Simulation summary

* hexagonal Ta$_{3}$IrAl$_{2}$ (10$\bar{1}$1) surface (No. 191): r2SCAN surface energy γ 2.44 J/m2
* Mg27Cd8SnTe36 (Pm), (11-1) surface: r2SCAN (remark: may be polar) surface energy γ 0.44 J/m2
* tetragonal Ac$_{2}$O$_{2}$Te (102) surface (No. 139): r²SCAN+rVV10 surface energy γ 0.91 J/m2
* TlMg3Zn8Te12 (P1), (1-10) surface: r2SCAN surface energy γ 0.26 J/m2
* MnIr2 (Cmcm), (001) surface: r2SCAN surface energy γ 2.20 J/m2
* ScW2Mo (P3m1), (11-21) surface: r2SCAN surface energy γ 2.75 J/m2
* hexagonal La$_{3}$TaSeS$_{6}$ (10$\bar{1}$0) surface (No. 173): r2SCAN surface energy γ 0.41 J/m2
* NiPd3Pt2 (P4/mmm), (103) surface: r2SCAN surface energy γ 1.66 J/m2
* hexagonal La$_{2}$Th (10$\bar{1}$0) surface (No. 191): r²SCAN+rVV10 surface energy γ 1.08 J/m2
* C3Bi2Se2 (P-3m1), (0001) surface: r2SCAN surface energy γ 0.05 J/m2
* tetragonal Fe$_{13}$Co$_{3}$ (102) surface (No. 123): r2SCAN surface energy γ 2.70 J/m2
* tetragonal Ni$_{5}$AlP (001) surface (No. 123), no spin: LDA surface energy γ 2.51 J/m2
* Ti3Co4Be7Si (Immm), (100) surface, no spin: r2SCAN surface energy γ 2.61 J/m2
* tetragonal CsLi$_{2}$Au$_{4}$ (001) surface (No. 123): PBEsol surface energy γ 0.23 J/m2
* Sb(N3)3 (P-1), (010) surface: r²SCAN+rVV10 surface energy γ 0.15 J/m2
* NiAl2GeO6 (R3), (11-26) surface: r²SCAN+U surface energy γ 1.82 J/m2
* rhombohedral PbCd$_{2}$Br$_{6}$ (0001) surface (No. 166): r²SCAN+rVV10 surface energy γ 0.10 J/m2
* monoclinic MgCdAs$_{4}$ (102) surface (No. 7): r2SCAN surface energy γ 0.54 J/m2
* tetragonal Zn$_{4}$PS$_{2}$Br (102) surface (No. 121): r2SCAN surface energy γ 0.53 J/m2
* monoclinic AgC$_{2}$O$_{2}$ (102) surface (No. 14): r²SCAN+rVV10 surface energy γ 0.39 J/m2
* monoclinic FeSbO$_{4}$ (010) surface (No. 13): r2SCAN surface energy γ 1.16 J/m2
* tetragonal VMo$_{7}$ (102) surface (No. 123): r2SCAN surface energy γ 3.18 J/m2
* monoclinic LaBO$_{3}$ (010) surface (No. 15): r2SCAN surface energy γ 0.71 J/m2
* tetragonal CsNbTeO$_{6}$ (112) surface (No. 91): r2SCAN surface energy γ 1.08 J/m2
* Cs5Ge3 (P-4b2), (113) surface: r2SCAN (remark: perhaps lowered by a distortion) surface energy γ 0.09 J/m2
* BaAlC (R-3m), (01-12) surface: r²SCAN+rVV10 surface energy γ 0.67 J/m2
* tetragonal AcCuSb$_{2}$ (100) surface (No. 129): r²SCAN+rVV10 surface energy γ 0.97 J/m2
* monoclinic Hf$_{3}$Zr$_{3}$O$_{10}$Se$_{2}$ (010) surface (No. 7): r²SCAN+rVV10 surface energy γ 1.60 J/m2
* trigonal Ti$_{2}$Al$_{2}$N (01$\bar{1}$2) surface (No. 164): PBEsol surface energy γ 1.39 J/m2
* NaGaGeO4 (Pna21), (110) surface: r2SCAN (remark: may be polar) surface energy γ 1.08 J/m2
* monoclinic Ge$_{2}$SiN$_{4}$ (10$\bar{2}$) surface (No. 11): r2SCAN surface energy γ 1.93 J/m2
* tetragonal BiCu$_{2}$BS$_{4}$ (101) surface (No. 82): r2SCAN surface energy γ 0.14 J/m2